Calculated properties

DFT-r2SCAN predicts that the (100) surface of SrNbIr in P4/nmm (4.5 Å film) has a mean distance to the nearest neighbour of 2.607 Å, a distance between the film's outermost nuclei of 3.148 Å and a shortest distance between two atoms of 2.369 Å.

DFT-r2SCAN gives the (110) facet of Co3Zn in P4/mmm, no. 123 (5.3 Å film) a mean distance to the nearest neighbour of 2.456 Å, a distance between the film's outermost nuclei of 3.932 Å and a shortest distance between two atoms of 2.412 Å.

DFT-PBEsol gives the (001) facet of AgCuF3 in Pnma, no. 62 (5.5 Å film) a mean distance to the nearest neighbour of 1.970 Å, a distance between the film's outermost nuclei of 4.514 Å and a shortest distance between two atoms of 1.828 Å.

DFT-r2SCAN predicts that the (100) facet of MgAgCu2 in I-4m2, no. 119 (7.7 Å film) has a mean distance to the nearest neighbour of 2.643 Å, a distance between the film's outermost nuclei of 6.096 Å and a shortest distance between two atoms of 2.601 Å.

DFT-PBEsol predicts that the (101) facet of FeSn4 in P4/mcc, no. 124 (4.2 Å film) has a mean distance to the nearest neighbour of 2.487 Å, a distance between the film's outermost nuclei of 3.835 Å and a shortest distance between two atoms of 2.298 Å.

DFT-r2SCAN gives the (001) surface of Mg2IrZn2 in C2/c (9.9 Å film) a mean distance to the nearest neighbour of 2.595 Å, a distance between the film's outermost nuclei of 8.696 Å and a shortest distance between two atoms of 2.462 Å.

DFT-HSE06 gives the (11-20) facet of AlBNP in P3m1, no. 156 (7.9 Å film) a mean distance to the nearest neighbour of 1.704 Å, a distance between the film's outermost nuclei of 6.808 Å and a shortest distance between two atoms of 1.406 Å.

DFT-PBEsol gives the (010) facet of MnRh3Pt in P2_1/m, no. 11 (3.8 Å film) (remark: not the ground state) a mean distance to the nearest neighbour of 2.567 Å, a distance between the film's outermost nuclei of 2.010 Å and a shortest distance between two atoms of 2.536 Å.

DFT-r2SCAN gives the (110) facet of Ti2TaSb in P4/mmm, no. 123 (4.9 Å film) a mean distance to the nearest neighbour of 2.704 Å, a distance between the film's outermost nuclei of 3.300 Å and a shortest distance between two atoms of 2.619 Å.

DFT-HSE06 predicts that the (100) facet of SrCuNiF6 in C2, no. 5 (10.8 Å film) has a mean distance to the nearest neighbour of 1.974 Å, a distance between the film's outermost nuclei of 9.807 Å and a shortest distance between two atoms of 1.856 Å.

r2SCAN+rVV10 gives a sheet of W2SeTe3 in Cm (3 layers) a mean distance to the nearest neighbour of 2.628 Å, a height between the outermost atoms of 17.76 Å and a mean spacing of the layers of 7.039 Å.

DFT-HSE06 predicts that the (100) facet of PtSnS in Pca2_1, no. 29 (15.3 Å film) has a mean distance to the nearest neighbour of 2.442 Å, a distance between the film's outermost nuclei of 13.70 Å and a shortest distance between two atoms of 2.350 Å.

DFT-PBEsol gives the (11-20) facet of CoNi4Cu3 in P3m1, no. 156 (4.9 Å film) a mean distance to the nearest neighbour of 2.373 Å, a distance between the film's outermost nuclei of 3.633 Å and a shortest distance between two atoms of 2.312 Å.

DFT-r2SCAN predicts that the (010) facet of MoPd5 in Cmmm, no. 65 (5.8 Å film) has a mean distance to the nearest neighbour of 2.688 Å, a distance between the film's outermost nuclei of 3.690 Å and a shortest distance between two atoms of 2.687 Å.

DFT-r2SCAN gives the (010) surface of Sc6Te3SeS2 in C2/m (17.4 Å film) a mean distance to the nearest neighbour of 2.668 Å, a distance between the film's outermost nuclei of 16.25 Å and a shortest distance between two atoms of 2.566 Å.

DFT-r2SCAN predicts that the (100) facet of TiWO3 in C2/m, no. 12 (20.8 Å film) has a mean distance to the nearest neighbour of 1.982 Å, a distance between the film's outermost nuclei of 20.87 Å and a shortest distance between two atoms of 1.788 Å.

DFT-PBEsol predicts that a (110) surface slab of PbO2 (about 9 Å thick, with Se for the outermost O) has a mean distance to the nearest neighbour of 2.153 Å, a height between the outermost atoms of 10.03 Å and a distance from a replaced site to the nearest atom of the rest of the film of 2.567 Å.

DFT-PBEsol gives the (010) facet of Y2CuGe6 in Amm2, no. 38 (4.0 Å film) a mean distance to the nearest neighbour of 2.547 Å, a distance between the film's outermost nuclei of 3.527 Å and a shortest distance between two atoms of 2.375 Å.

DFT-HSE06 gives the (100) surface of InAlSb2 in P-4m2 (11.2 Å film) a mean distance to the nearest neighbour of 2.723 Å, a distance between the film's outermost nuclei of 9.727 Å and a shortest distance between two atoms of 2.629 Å.

DFT-PBEsol gives the (11-20) surface of GdTlSe2 in R-3m (6.2 Å film) a mean distance to the nearest neighbour of 2.869 Å, a distance between the film's outermost nuclei of 4.220 Å and a shortest distance between two atoms of 2.725 Å.

DFT-r2SCAN gives the (001) facet of YWN2 in Pnma, no. 62 (10.4 Å film) a mean distance to the nearest neighbour of 2.110 Å, a distance between the film's outermost nuclei of 10.15 Å and a shortest distance between two atoms of 1.897 Å.

DFT-r2SCAN predicts that the (11-20) facet of KPtF6 in R-3m, no. 166 (7.6 Å film) has a mean distance to the nearest neighbour of 2.004 Å, a distance between the film's outermost nuclei of 6.493 Å and a shortest distance between two atoms of 1.886 Å.

DFT-r2SCAN predicts that the (10-10) facet of Sc3Pt2 in P-3m1, no. 164 (15.7 Å film) has a mean distance to the nearest neighbour of 2.705 Å, a distance between the film's outermost nuclei of 14.26 Å and a shortest distance between two atoms of 2.630 Å.

DFT-HSE06 gives the (110) facet of B4CO4 in I-4, no. 82 (16.1 Å film) a mean distance to the nearest neighbour of 1.472 Å, a distance between the film's outermost nuclei of 15.12 Å and a shortest distance between two atoms of 1.359 Å.

DFT-PBEsol gives a (110) surface slab of Sr2Ir (about 8 Å thick, with Rh for the outermost Ir) a mean distance to the nearest neighbour of 3.032 Å, a height between the outermost atoms of 5.145 Å and a distance from a replaced site to the nearest atom of the rest of the film of 2.984 Å.

DFT-r2SCAN predicts that the (110) surface of MoCu4 in I4/mmm (5.4 Å film) has a mean distance to the nearest neighbour of 2.488 Å, a distance between the film's outermost nuclei of 3.522 Å and a shortest distance between two atoms of 2.482 Å.

DFT-PBEsol gives a (111) film of Pt (about 9 Å thick, with Pd for the outermost Pt) a mean distance to the nearest neighbour of 2.750 Å, a height between the outermost atoms of 6.732 Å and a distance from a replaced site to the nearest atom of the rest of the film of 2.750 Å.

DFT-r2SCAN gives the (010) surface of Hg2Zn3S2Te3 in Imm2 (4.2 Å film) a mean distance to the nearest neighbour of 2.462 Å, a distance between the film's outermost nuclei of 3.650 Å and a shortest distance between two atoms of 2.233 Å.

DFT-r2SCAN predicts that the (001) facet of Ti6CN2 in P4_2/mnm, no. 136 (18.2 Å film) has a mean distance to the nearest neighbour of 2.044 Å, a distance between the film's outermost nuclei of 16.65 Å and a shortest distance between two atoms of 1.904 Å.

DFT-r2SCAN predicts that the (10-10) surface of Hf6GaP2 in P-62m (12.3 Å film) has a mean distance to the nearest neighbour of 2.691 Å, a distance between the film's outermost nuclei of 10.82 Å and a shortest distance between two atoms of 2.618 Å.

DFT-PBEsol predicts that the (100) facet of SnGeSSe in Pmmn, no. 59 (4.0 Å film) has a mean distance to the nearest neighbour of 2.508 Å, a distance between the film's outermost nuclei of 2.011 Å and a shortest distance between two atoms of 2.424 Å.

DFT-PBEsol predicts that a (100) surface slab of MoB (about 8 Å thick, with Ta for the outermost Mo) has a mean distance to the nearest neighbour of 2.048 Å, a height between the outermost atoms of 6.250 Å and a distance from a replaced site to the nearest atom of the rest of the film of 2.288 Å.